Computed values

With ωB97M(2)//PBE0-D3(BJ), we obtain for the gas-phase reaction SbH2(nPr) → SbH + C3H8 (remark: not checked against measurements; the products need a change of spin) an activation enthalpy at 298 K (one step) of 180.6 kJ/mol.

With CCSD(T)//PBE0-D3(BJ), we obtain for the gas-phase reaction SbH2(OiPr) → SbH + iPrOH (remark: not checked against measurements; the products need a change of spin) an activation enthalpy at 298 K (one step) of 186.0 kJ/mol.

Calculations on the gas-phase reaction La(OiPr)3 → La(OH)(OiPr)2 + propene with CCSD(T)//PBE0-D3(BJ) (remark: not checked against measurements) yield an activation enthalpy at 298 K (one step) of 273.6 kJ/mol.

With ωB97M-V//ωB97X-D3(BJ), we obtain for the gas-phase reaction HfCp2Cl2 + cyclo[NHSiH2NHSiH2] → Hf(cyclo[NSiH2NHSiH2])CpCl2 + CpH (second reactant: a molecular model of a silazane ring of two Si; surface modeled: silicon nitride) (remark: not checked against measurements; a structure keeps a stray imaginary mode) an activation enthalpy at 298 K (from separated reactants, singlet path) of 117.7 kJ/mol.